Computed values

MACE-MPA-0 (machine-learned potential) gives AuPO4 (space group I-4, No. 82) (remark: without LO-TO splitting) an ω_max(Γ) of 894 cm^-1. PET-OMat-S (machine-learned potential) gives KTlI2 (space group R3m, No. 160) (under uniaxial strain of +4.5% in the [11-20] direction) (remark: without LO-TO splitting) an ω_max(Γ) of 97 cm^-1. r2SCAN gives OsGa (space group Pm-3m) (on the lattice of FeGa) (remark: without LO-TO splitting) an ω_max(Γ) of 250 cm^-1. r2SCAN predicts that HfGeO4 (space group C2/m, No. 12) (remark: without LO-TO splitting) has an ω_max(Γ) of 936 cm^-1. r2SCAN gives NaK2F3 (space group I4/mmm, No. 139) (remark: without LO-TO splitting) an ω_max(Γ) of 314 cm^-1. PBEsol predicts that L12 Pt3Sn (space group Pm-3m) (remark: without LO-TO splitting) has an ω_max(Γ) of 176 cm^-1. HSE06 predicts that LiSr2AuO4 (space group P4/mmm, No. 123) (remark: without LO-TO splitting) has an ω_max(Γ) of 648 cm^-1. HSE06 predicts that Pt2ZnGa2 (space group P-3m1, No. 164) (remark: without LO-TO splitting) has an ω_max(Γ) of 227 cm^-1. PBEsol predicts that Cu2SnS3 (space group Imm2) (+1% biaxial strain in the (001) plane) (remark: without LO-TO splitting) has an ω_max(Γ) of 337 cm^-1. LDA predicts that Y2Cu2GeSn (space group P-6m2) (remark: without LO-TO splitting) has an ω_max(Γ) of 247 cm^-1. HSE06 predicts that Nb3Ir (space group Pm-3n, No. 223) (+0.5% biaxial strain parallel to (001)) (remark: without LO-TO splitting) has an ω_max(Γ) of 331 cm^-1. HSE06 predicts that Ca3Cu2 (space group Immm) (remark: without LO-TO splitting) has an ω_max(Γ) of 172 cm^-1. HSE06 predicts that Sc3Zn2Al (space group P-3m1, No. 164) (remark: without LO-TO splitting) has an ω_max(Γ) of 317 cm^-1. r2SCAN gives BaHfV2O8 (space group P-3m1, No. 164) (-1% biaxial strain parallel to (10-10)) (remark: without LO-TO splitting) an ω_max(Γ) of 993 cm^-1. r2SCAN gives Ti2RhAl3 (space group P3m1, No. 156) (remark: without LO-TO splitting) an ω_max(Γ) of 349 cm^-1. HSE06 gives NaLiV2S4 (space group P-3m1) (on the lattice of NaLiTa2S4) (remark: without LO-TO splitting) an ω_max(Γ) of 442 cm^-1. r2SCAN+rVV10 gives Ge2TeSe6 (space group C2/m, No. 12) (remark: without LO-TO splitting) an ω_max(Γ) of 275 cm^-1. MACE-MPA-0+D3(BJ) (machine-learned potential) predicts that BaSrScTaO6 (space group Cm) (remark: without LO-TO splitting) has an ω_max(Γ) of 802 cm^-1. PBEsol predicts that Ba2NiSi3 (space group Pmm2) (remark: without LO-TO splitting) has an ω_max(Γ) of 402 cm^-1. Stillinger-Weber (force field) predicts that Zn4S3Te (space group P3m1) (remark: without LO-TO splitting) has an ω_max(Γ) of 449 cm^-1. PET-MAD-S 1.6 (machine-learned potential) predicts that MgZnTl2F6 (space group Fm-3m, No. 225) (remark: without LO-TO splitting) has an ω_max(Γ) of 463 cm^-1. PBEsol predicts that Mn2SnSe4 (space group Cmmm, No. 65) (remark: without LO-TO splitting) has an ω_max(Γ) of 223 cm^-1. LDA predicts that CaHgBr2 (space group R-3m, No. 166) (remark: without LO-TO splitting) has an ω_max(Γ) of 247 cm^-1. r2SCAN predicts that Ta3Cr2 (space group I4/mmm, No. 139) (remark: without LO-TO splitting) has an ω_max(Γ) of 274 cm^-1.